DFT-r2SCAN run on Cs2TcBr6 (Fm-3m) finished: ΔHf = -1.4 eV/atom